DFT results

[LDA] anatase TiO2 with 2 In for Ti and 1 W for Ti in 8 formula units, lowest arrangement found, stress-free, space group P1, the ideal anatase cell's axes a ≤ b, single domain at 0 K and fixed strain (remark: the same calculation in r2SCAN+rVV10 missed its lab check; the cell is polar, so this may be a frozen ferroelectric's response): lowest principal static permittivity = 17.8, middle principal static permittivity = 51.6, highest principal static permittivity = 60.2
[ωB97M-V//ωB97X-D3(BJ)] the gas-phase dissociative ionization e⁻ + Sn(CH2SiMe3)Cl3 → Sn(CH2SiMe3)Cl2⁺ + Cl + 2 e⁻ (remark: not checked against measurements): thermochemical threshold energy at 0 K = 11.08 eV
[r²SCAN on r²SCAN+rVV10 cells] amorphous Al2SiO5 (remark: a learned potential made the glass): computed gap with tail states = 4.64 eV
[HSE06] cation-deficient wurtzite ZnO with 4.17% of cation sites vacant to compensate Si on 4.17% of cation sites, single-domain, fully relaxed Zn44Si2O48 supercell, one special quasi-random structure (remark: not checked against measurements): elastic constant C11 = 187 GPa, elastic constant C12 = 101 GPa, elastic constant C13 = 87 GPa, elastic constant C33 = 195 GPa, elastic constant C44 = 40 GPa
[HSE06 on r²SCAN geometries] In-Ga-Zn oxide (amorphous, 3:1:2 metal atomic ratio), Ga atom (bonded to 4 O at 1.82 to 1.87 Å) (the lower in coupling of 2 such), quenched structure 5, no defects (remark: such values missed their lab check; a learned potential made the glass): quadrupole coupling C_Q of ⁷¹Ga = -9.9 MHz
[detailed balance with unit sticking on RPBE//rev-vdW-DF2] CO surface species on a NbSi2(10-12) slab with silicon termination (remark: the same calculation in rev-vdW-DF2 missed its lab check on binding energies): log10 of the desorption rate constant in s⁻¹ (200 °C) = 5.4, log10 of the desorption rate constant in s⁻¹ (300 °C) = 7.2, log10 of the desorption rate constant in s⁻¹ (400 °C) = 8.4
[HSE06 on r²SCAN geometries] 4H-SiC (P63mc) with Sn on 6.25% of the C sites (3.0×10²¹ cm⁻³), periodic array of neutral dopants, site beside 4 Si (hexagonal), at the undoped r2SCAN lattice, site symmetry 3m, no spin-orbit coupling (remark: not checked against measurements; another form is close in energy, and other methods may prefer it; the doped cell is a semimetal): band velocity relative to the undoped band's (corrected for the array's band folding, conduction band, at the level that one electron per dopant would reach) = 0.94, spectral weight kept by the unfolded band (conduction band, at the level that one electron per dopant would reach) = 75 %, share of the band on Sn (conduction band, at the level that one electron per dopant would reach) = 5.3 %, share of the band on the replaced atom before doping (conduction band, at the level that one electron per dopant would reach) = 1.5 %
[r2SCAN] In-Ga-Zn oxide (amorphous, 3:2:1 metal atomic ratio), Ga atom (bonded to 4 O at 1.84 to 1.90 Å) (the higher in coupling of 2 such), quenched structure 2, no defects (remark: such values missed their lab check; a learned potential made the glass): quadrupole coupling C_Q of ⁷¹Ga = 23.6 MHz, field-gradient asymmetry η = 0.60
[PBEsol] hydroxylated α-Al2O3(0001), with 15.3 bridging OH per nm², band of the antisymmetric Hf-Cl stretch of Cl bonded to Hf (one mode per cell) at the reacting site after the step O-H* + HfCl4 → O-HfCl3* + HCl, 1.4 nm² cell (remark: such values missed their lab check in r2SCAN+rVV10; the product may have lower forms; less sure, as it couples to atoms that were held): harmonic wavenumber = 303 cm-1
[a collision-limit estimate on ωB97M-V//PBE0-D3(BJ) with Lindemann falloff] gas-phase reaction Al(EtCp)I2 → Al(EtCp)I + I (remark: not checked against measurements): log10 of an upper bound on the rate constant in s⁻¹ (300 °C, in 100 Pa of N2) = -11.1
[r2SCAN] a-InGaZnO4 (low density, 5.53 g/cc), O atom (of a hydroxyl; neighbours Zn at 1.94 Å (which has 4 O), Ga at 2.02 Å (5 O); H at 0.964 Å; 0.96 Å from the defect) at interstitial H (charge -1; as a hydroxyl; nearest metals Zn at 2.4 Å, Zn at 2.4 Å, Ga at 2.5 Å, In at 2.9 Å and Ga at 2.9 Å) (remark: not checked against measurements; a learned potential made the glass; metals trap two of the electrons, and in HSE06 such forms are almost never as stable as charge +1; includes a lasting rearrangement of the glass; without the cell's charged background, about 0.2 eV higher per unit of positive charge; with the core hole its sign may differ): initial-state O 1s binding-energy shift (relative to its element's mean in the defect-free film) = 0.52 eV, initial-state O 1s binding-energy shift (relative to the same atom without the defect) = 0.77 eV
[RPBE on r²SCAN geometries] Rh atom inserted into amorphous W4N, atom relaxed after insertion at the largest voids, unweighted mean over sites (remark: the same calculation in r2SCAN missed its lab check; a learned potential made the glass; single hops understate the barrier to diffusion): barrier of the easiest single hop = 1.82 eV, solution energy at the easiest hop's saddle (against bulk Rh) = 2.21 eV